Calculated properties

crystal, space group, theory, density of states within about 0.4 eV of the Fermi level [states/eV per atom]
C7Ta6W, No. 12, LDA, 0.333